DFT results

Sr2Pd3InGe4 in C222, No. 21 by hybrid DFT (HSE06) → density of states within about 0.4 eV of the Fermi level 0.350 states/eV per atom